Computed values

Formula & Symmetry & experiment & Theory & Zero-frequency electronic refractive index & High-frequency dielectric constant ε$_∞$ & Refractive index at 589 nm & Zero-frequency electronic birefringence Δn(0) & Birefringence Δn at 589 nm & Abbe coefficient \\
\hline
monticellite (CaMgSiO4) & Pnma & refractive index 1.649 (monticellite (olivine type), at 589 nm), size of the birefringence 0.017 (monticellite, at 589 nm) & r2SCAN shifted to the HSE06 gap & 1.64 & 2.68 & 1.65 & 0.004 & 0.005 & 69 \\
MnNb4O12 & P1 & - & r2SCAN+U shifted to the HSE06 gap & 2.27 & 5.16 & 2.36 & 0.043 & 0.050 & 19 \\